Simulation summary

When tin replacing hafnium complexed with nitrogen in an interstitial position in monoclinic hafnium oxide (charge +1, atom: O with 1 N at 1.46 Å, 2 Hf at 2.13 to 2.21 Å and 1 Sn at 2.38 Å, 1.5 Å from the defect) is calculated with r2SCAN meta-GGA, the Bader charge of O (ground state) is -0.92 e and the change in the Bader charge of O (from the perfect crystal) is 0.37 e. We ran r²SCAN on r²SCAN+rVV10 geometries on a surface O atom (bonded to 4 Mg, and to C of the adsorbate; 0.5 Å above the adsorbate-free surface's top heavy atom) beside intact adsorbed hexafluoroacetylacetone (enol) on bare MgO(100) (coverage 0.71 per nm²) (remark: at best metastable, as a reacted form is lower; a bond of the surface opens) and found that its Bader charge of O (ground state) is -1.37 e and its Bader charge of O (with the core hole, counting its charge) is -0.81 e. We ran r2SCAN meta-GGA on an added oxygen atom in amorphous Ti47N33O20 (in one cell, at the most stable site, with nearby atoms Ti 1.97, Ti 1.98, Ti 2.08, Ti 2.19 Å away) (remark: a most stable site has a host atom moved to another place, and a lower one may have been missed; a learned potential made the glass) and found that its Bader charge of O is -1.33 e, its rough partial volume of O is 2.5 Å³ and its largest displacement of a host atom (one of N) is 2.50 Å. We ran r²SCAN on r²SCAN+rVV10 geometries on a surface O atom (bonded to Si, and to W of the adsorbate; level with the adsorbate-free surface's top heavy atom) beside the adsorbed product of the step O-WF5* + N2H4 → O-WF4(NHNH2)* + HF (earlier: WF6 binds at O-H and loses F as HF) on low-cristobalite SiO2 (101) facet terminated by single silanols at 4.9/nm² (coverage 0.61 per nm²) (remark: the product may have lower forms) and found that its Bader charge of O (ground state) is -1.34 e and its Bader charge of O (with the core hole, counting its charge) is -0.81 e. When an O atom (in C4O4W; bonded to C, and to 2 W of the surface) of the adsorbed product of the step W(CO)5* → W(CO)4* + CO* (earlier: W(CO)6 dissociates at its bond to CO) on bare W(110) (coverage 0.88 per nm²) is calculated with r²SCAN on r²SCAN+rVV10 geometries (remark: the product may have lower forms), the Bader charge of O (ground state) is -1.10 e, the Bader charge of O (with the core hole, counting its charge) is -0.74 e and the adsorbate's gain of Bader electrons with the core hole (which overstates the charge transfer) is 0.84. When a surface O atom (bonded to H, Si and Ge; 1.4 Å below the adsorbate-free surface's top heavy atom) beside intact adsorbed RuO4 on Si0.5Ge0.5(100) surface with OH bound to the Si atom and H to the Ge atom of each dimer, on alternating sides of the row (coverage 0.82 per nm²) is calculated with r²SCAN on r²SCAN+rVV10 geometries (remark: one random arrangement of the alloy; at best metastable, as a reacted form is lower; a bond of the surface opens), the Bader charge of O (ground state) is -1.42 e and the Bader charge of O (with the core hole, counting its charge) is -0.92 e. When Y on Sn's site next to a vacancy of Sn in alpha-SnO (P4/nmm) (charge -1) is calculated with r2SCAN meta-GGA, the Bader charge of O (mean over 2 atoms 3.4 Å from the defect's centre) is -1.33 e, the Bader charge of O (one atom 3.6 Å from the defect's centre) is -1.29 e, the Bader charge of O (one atom 3.7 Å from the defect's centre) is -1.35 e, the Bader charge of Sn (one atom 3.8 Å from the defect's centre) is 1.30 e, the Bader charge of Sn (one atom 3.9 Å from the defect's centre) is 1.24 e and the Bader charge of O (one atom 4.2 Å from the defect's centre, the lower in value of 2 sorts there) is -1.35 e. We ran r²SCAN on r²SCAN+rVV10 geometries on an O atom (in HO2; bonded to O, and to Si of the surface) of reacted O2 (turned into HO2 (with H from the slab, on Si)) on β-Si3N4(0001) with 6.0 Si-H and 6.0 NH per nm² (coverage 0.67 per nm²) (remark: other products may be lower) and found that its Bader charge of O (ground state) is -0.86 e.